First-principles data

Mn2Au3Al in P4mm | PBEsol+DMFT | highest long-lived on-site d-electron moment in the paramagnetic (PM) phase 3.856 Bohr magnetons | max. d-shell μ_inst 3.940 Bohr magnetons
Ba₃In₂WO₉ in P3̄m1, neutral Ba vacancy (site 2 of 2), 45-atom supercell, elemental reference states | HSE (remark: doubtful: it includes the strain energy of another functional's geometry) | E_form 9.11 eV
CrRh₂Sn in I4/mmm, neutral Sn vacancy, 32-atom supercell, elemental reference states | SevenNet-0 (machine-learned potential) | E_form 2.36 eV
Y₂RuFeSi₂ in P4̄m2, Pb substituting for Si, on 1 of 8 sublattice sites | SevenNet-l3i5 (machine-learned potential) | substitutional energy 1.85 eV
K₂CuIrH₆ in P3̄m1 | MACE-MPA-0 (machine-learned potential) | lowest Γ-point phonon frequency excluding acoustic modes (imaginary reported as negative) -66.68 cm⁻¹
TiNi2Si6 in P-3m1, Sc substituting for Ti, 1 in 4 | r²SCAN | density of states N(E) averaged over approximately E_F ± 0.4 eV 0.302 states/eV per atom
LaRhGa in P63/mmc | SOGGA | density of states N(E) averaged over approximately E_F ± 0.2 eV 0.700 states/eV per atom
MgSc2Zn in P4mm | HSEsol | calculated band gap E_g 0.00 eV
SrReF6 in Fm-3m, (110) surface, 9.2 Å film | HISS | calculated band gap E_g 3.04 eV
Sr₂Li₂CuAgO₄ in C2 | HSE | formation energy from the elements -1.70 eV per atom
YZnAsO in R3̄m, neutral As vacancy, 32-atom supercell, elemental reference states | HSE (remark: doubtful: it includes the strain energy of another functional's geometry) | E_form 2.66 eV
Ca₃Pd₄Al₄ in I4̄2m, neutral Pd vacancy, 33 atoms per supercell | r²SCAN | density of states N(E) averaged over approximately E_F ± 0.4 eV 0.438 states/eV per atom
ordered CsAl₀.₅Ga₀.₅C₂O₆ in P1̄ | GGA-PBEsol (remark: doubtful: it relaxed to a cell whose proportions differ from the given one's by over 8%) | hole conductivity effective mass (directional harmonic mean) 4.815 m0 | excess enthalpy over a mechanical mixture of R3̄ CsAlC₂O₆ and R3̄ CsGaC₂O₆ 0.864 meV atom⁻¹
PdCuIn₄ in I422, neutral Cu vacancy, 24-atom supercell, elemental reference states | GGA-PBEsol | E_form 0.51 eV
In₂GaN₃(101̄0) surface in P3̄m1, 11.0 Å thick film | LAK | workfunction 5.15 eV
SrYIr₄ in F4̄3m, Sc substituting for Y, on 1 of 4 sublattice sites | PBEsol+SOC | density of states N(E) averaged over approximately E_F ± 0.4 eV 0.814 states/eV per atom